First-principles data

amorphous Al2O3 on amorphous InGaZnO4, O vacancy with added S (charge +6; 0.9 Å into the amorphous InGaZnO4 from the interface; nearest its centre are S at 0.0 Å, O at 1.5 Å and O at 1.5 Å) in a stack by PBEsol on HSE06 geometries (remark: atoms' shifts narrowly missed their lab check; one small model of the interface; includes a wider rearrangement of the stack; an unsure alignment; atoms move off their sites) → initial-state Ga 2p binding-energy shift caused by the defect (one atom 3.1 Å from the defect's centre) 1.20 eV, initial-state O 1s binding-energy shift caused by the defect (one atom 3.2 Å from the defect's centre) 1.10 eV, initial-state O 1s binding-energy shift caused by the defect (one atom 3.4 Å from the defect's centre, the 3rd highest in value of 3 sorts there) 0.46 eV, initial-state O 1s binding-energy shift caused by the defect (one atom 3.4 Å from the defect's centre, the 2nd highest in value of 3 sorts there) 0.77 eV, initial-state O 1s binding-energy shift caused by the defect (one atom 3.4 Å from the defect's centre, the highest in value of 3 sorts there) 1.16 eV, initial-state O 1s binding-energy shift caused by the defect (one atom 3.5 Å from the defect's centre, the lower in value of 2 sorts there) 0.60 eV